DFT results

| Crystal | System | Functional | Remark | Result |
|---|---|---|---|---|
| SiO2(101) surface (α-cristobalite) bearing 4.9 OH/nm² as single silanols | reaction O-Ni(iPr-amd)* + N2H4 → O-Ni(NHNH2)* + HiPr-amd (co-reactant's ligand exchange; following O-H* + Ni(iPr-amd)2 → O-Ni(iPr-amd)* + HiPr-amd; the grafted Ni is bonded to one O and one OH of the surface; iPr-amd = N,N'-diisopropylacetamidinato), periodic surface cell, 1.63 nm² | r2SCAN+rVV10 | not checked against measurements; the reference surface isn't in its lowest form; the reference surface relaxed to a lower form; the surface rearranged as it relaxed | adsorption energy before reaction (negative if bound) -1.36 eV; reaction energy (from the separated reactants to the separated products) 1.32 eV; reaction energy (from the separated reactants to the separated products, at the best site found) 0.55 eV; reaction energy (from the separated reactants to the adsorbed products, before desorption) -0.58 eV; desorption energy of the gaseous product 1.91 eV |
| unpassivated, adsorbate-free Ge(001) surface, 2×1 | reaction GeH3CH3(g) → GeH2CH3* + H* (dissociative adsorption) at the two atoms of one dimer (bare Ge and bare Ge), periodic surface cell, 2.56 nm² | rev-vdW-DF2//r2SCAN+rVV10 | not checked against measurements | adsorption energy before reaction (negative if bound) -0.45 eV; reaction energy (from the separated reactants to the product) -1.38 eV |
| hydrogen-passivated Si(100)-2×1 surface with one hydrogen atom on each dimer atom | etch step (*Si)2(*SiH)Si• + CF4(g) → (*Si)2(*SiH)SiF + CF3(g) (the dangling bond taking F from CF4), supercell cross-section 1.18 nm² | HSE06-D3(BJ)//r2SCAN+rVV10 with a ωB97M-V cluster correction | not checked against measurements | adsorption energy before reaction (negative if bound) -0.14 eV; reaction energy (from the separated reactants to the separated products) -0.22 eV; reaction energy (from the separated reactants to the adsorbed products, before desorption) -0.34 eV; desorption energy of the gaseous product 0.13 eV |